DFT results

1. NaAlSi [P4/nmm], (100) face, 8.1 Å film: LDA surface formation energy 0.7 J m-2
2. L11 CoPt, (11-20) face, 5.4 Å film: PBE surface formation energy 2.0 J m-2